DFT results

## amorphous Ta2O5 with 4.7 OH per nm², N atom (in C8H26HfN4; bonded to H, 2 C and Hf; donating an H bond to O; one of 2 alike) of reacted Hf(NMe2)4 (turned into C8H26HfN4 (with H2 from the slab, on O)), coverage 0.79 per nm²
r²SCAN ΔSCF on r²SCAN+rVV10 geometries results
remark: not checked against measurements; one small patch, and a learned potential made the glass; the surface is metastable, as it has a lower form; other products may be lower
N 1s XPS chemical shift vs. N bonded to 2 C and one Hf in gaseous tetrakis(dimethylamido)hafnium: 1.88 eV
initial-state term of ΔE_B(N 1s), referenced to N coordinated to 2 C and Hf in the free Hf(NMe₂)₄ molecule: 2.37 eV
electronic relaxation contribution to the nitrogen 1s core-electron binding energy shift relative to N bound to 2 C and Hf in gas-phase Hf[N(CH3)2]4: -0.49 eV

## slab of GaN with Si3N4-covered polar faces, N atom (bonded to 3 Si at 1.70 to 1.85 Å; 1.9 Å from the defect's centre; 3.6 Å into the amorphous Si3N4 from the interface at the N face (000-1) of GaN) at a Si dangling bond (backed by three N) (charge -1; 5.2 Å into the amorphous Si3N4 from the interface at the N face (000-1) of GaN) in a stack
r²SCAN ΔSCF on HSE06 geometries results
remark: atoms' shifts narrowly missed their lab check; one small model of the interface; includes this model's interface dipole
N 1s core-level shift (CLS) from the mean binding energy inside the GaN in the absence of the defect: -1.31 eV

## ZrO2(-111) (monoclinic, hydroxylated, bridging OH at 4.5 nm⁻²), N atom (bonded to N) of intact adsorbed N2O, areal coverage of 0.75 per square nanometer
PBEsol ΔSCF on r²SCAN+rVV10 geometries results
remark: not checked against measurements; less sure, as electrons probably drifted into a level that the hole pulls down
N 1s core-level shift (CLS) from N bonded to N in the free N2O molecule: -1.70 eV

## Al2O3 film on the GaN(0001) substrate, N atom (bonded to 1 H at 1.01 Å and 3 Ga at 1.94 to 2.02 Å; bonded to the added H; 1.5 Å into the GaN from the interface at the Ga face (0001) of GaN) at interstitial H (charge +1; 1.3 Å into the GaN from the interface at the Ga face (0001) of GaN) in a stack
HSE06 ΔSCF results
remark: atoms' shifts narrowly missed their lab check; one small model of the interface; the glass has partly ordered
N 1s binding energy shift with respect to the same atom without the defect: 1.15 eV

## bare Mo(110), N atom (bonded to 2 C and Ta; one of 2 alike) of intact adsorbed Ta(NMe2)5, coverage 0.89 per nm²
PBEsol ΔSCF on r²SCAN+rVV10 geometries results
remark: not checked against measurements; partly dissociated, with a bond stretched by over 18%; at best metastable, as a reacted form is lower; the hole is probably overscreened in this small cell; a charge-transfer final state, so the main line may lie higher
core-level N 1s binding-energy shift (relative to N bonded to 2 C and Ta in gaseous Ta(NMe2)5, a mean over 5 such atoms, after adding the adsorbate-free surface's work function): -0.15 eV

## HZO (#7), (Ta_Hf–N_O) defect complex, polar orthorhombic phase, Hf and Zr in alternate (001) planes, charge -2, on the O site with 2 Hf at 2.13 to 2.25 Å and 2 Zr at 2.13 to 2.26 Å, atom: N with 1 Ta at 1.98 Å, 2 Zr at 2.15 to 2.21 Å and 1 Hf at 2.21 Å, part of the defect
r²SCAN ΔSCF results
remark: such values missed their lab check
N 1s XPS chemical shift vs. N on the O site (q = -1): 0.30 eV
initial-state contribution to the N 1s core-level shift relative to substitutional N on the O site in charge state -1: 0.35 eV
final-state component of the N 1s CLS (vs. N_O with q = -1): -0.05 eV

## α-cristobalite SiO2(101) with 4.9 single silanols per nm², N atom (in C6H19N3OTa; bonded to 2 C and Ta; N-C 1.45 to 1.46 Å, N-Ta 2.00 Å) of the adsorbed product of the step O-Ta(NMe2)4* + H2O → O-Ta(NMe2)3(OH)* + HNMe2 (earlier: Ta(NMe2)5 binds at O-H and loses NMe2 as HNMe2), coverage 0.61 per nm²
r²SCAN ΔSCF on r²SCAN+rVV10 geometries results
remark: not checked against measurements; the product may have lower forms
N 1s binding energy shift with respect to N bonded to 2 C and Ta in gaseous pentakis(dimethylamido)tantalum, average of 5 such atoms: 0.72 eV
initial-state component of the N 1s core-level shift (CLS) with respect to N bonded to 2 C and Ta in the free Ta(NMe2)5 molecule, averaged over the 5 such atoms: 1.23 eV
final-state (screening) part of the N 1s shift relative to N bonded to 2 C and Ta in gaseous Ta(NMe2)5, a mean over 5 such atoms: -0.51 eV

## clean (100) surface of TiN, N atom (in C6H18N3Sn; bonded to 2 C and Sn, and to Ti of the surface; one of 3 alike) of the adsorbed product of the step Sn(NMe2)4 → Sn(NMe2)3* + NMe2*, areal coverage of 0.86 per square nanometer
PBEsol ΔSCF on r²SCAN+rVV10 geometries results
remark: not checked against measurements; the product may have lower forms; the hole is probably overscreened in this small cell
vacuum-referenced N 1s binding-energy shift (using the adsorbate-free surface work function) relative to N bonded to 2 C and Sn in gaseous Sn(NMe2)4: -1.45 eV